Al₅GaN₆ (P31m)
functional: r2SCAN
lowest optical phonon at the zone centre (negative if imaginary): 212.7 cm⁻¹
mean lattice thermal conductivity at 300 K: 128.9 W/(m K)
lattice thermal conductivity across the c axis at 300 K: 126.3 W/(m K)
lattice thermal conductivity along the c axis at 300 K: 133.9 W/(m K)
mean lattice thermal conductivity at 300 K with a single isotope of each element: 132.9 W/(m K)

B₇N₆Sb (R3m)
functional: PET-OMat-S (machine-learned potential)
lowest optical phonon at the zone centre (negative if imaginary): 70.90 cm⁻¹

CdBeSe₂ (Cm), (010) biaxial strain, ε_∥ = -2.25%, ε_⊥ = 0
functional: PBEsol
lowest optical phonon at the zone centre (negative if imaginary): 33.50 cm⁻¹
mean electronic relative permittivity: 7.017
long-wavelength refractive index (mean over directions): 2.649

ZrWGe2Si2 (P4mm)
functional: PET-OMAD-S (machine-learned potential)
lowest optical phonon at the zone centre (negative if imaginary): 123.0 cm⁻¹